Calculated properties

MgLa2HfO6 [R-3] by vdW-DF-cx => hole eff. mass (directional harmonic avg.) 1.082 m0
lead iodide, sheet, -0.5% in-plane biaxial strain by DFT-r2SCAN => ionization energy 6.7 eV